At the r2SCAN molecular dynamics level, the recoil ejection of Mo from the surface of initially clean Mo(110) with 4.8 Cl atoms added per nm² (one trajectory following a 9.989 eV push of Mo directly away from the surface along its normal, 10 Mo-Mo and 2 Mo-Cl bonds holding it, 1.82 Å beneath the uppermost atom, 0.84 nm² cell at 0 K) shows a restoring force on Mo at 13.31 fs of 5.39 eV/Å, a restoring force on Mo at 25.01 fs of 5.42 eV/Å, a restoring force on Mo at 42.11 fs of 2.31 eV/Å, a restoring force on Mo at 62.17 fs of 1.85 eV/Å, a restoring force on Mo at 85.78 fs of 1.64 eV/Å and a restoring force on Mo at 112.5 fs of 1.27 eV/Å.